DFT results

At the DFT (r2SCAN) level, the (101) facet of tetragonal Mg4GaSn in P4/mmm, tetragonal (7.6 Å film) shows a surface energy γ of 0.62 J/m². According to EAM (force field), the (100) facet of triclinic Pd5Au4Ag2 in P-1, triclinic (14.3 Å film) has a surface energy γ of 1.55 J/m². At the TM level, the (110) facet of orthorhombic ScCuSnS3 in Cmc21, orthorhombic (10.8 Å film) (remark: doubtful: it includes the strain energy of another functional's geometry) shows a surface energy γ of 0.59 J/m². At the PET-OMat-S (machine-learned potential) level, the (10-10) facet of hexagonal Ca3AuIn3Ge2 in P-62m, hexagonal (6.3 Å film) shows a surface energy γ of 0.78 J/m². At the DFT (r2SCAN) level, the (11-20) surface of Pb3SSe2 in P-3m1 (6.4 Å film) shows a surface energy γ of 0.60 J/m². According to DFT (PBEsol), the (001) facet of monoclinic ordered GaAs0.5Sb0.5 in P21, monoclinic (10.9 Å film) has a surface energy γ of 0.53 J/m². According to MACE-MPA-0 (machine-learned potential), the (101) facet of L10 VRh (6.5 Å film) has a surface energy γ of 1.95 J/m². According to PBEsol+D3, the (11-20) facet of rhombohedral ordered In0.6Al0.4P0.2Sb0.8 in R3m, rhombohedral (4.4 Å film) (remark: doubtful: it includes the strain energy of another functional's geometry) has a surface energy γ of 0.58 J/m².